Computed values

Hf$_{3}$Nb$_{2}$ (P3m1, trigonal) by PBEsol => average volume per atom 20.1 Å^3/atom
In3GaAsSb3 (Pmm2) by PET-OMat-S (machine-learned potential) => average volume per atom 33.1 Å^3/atom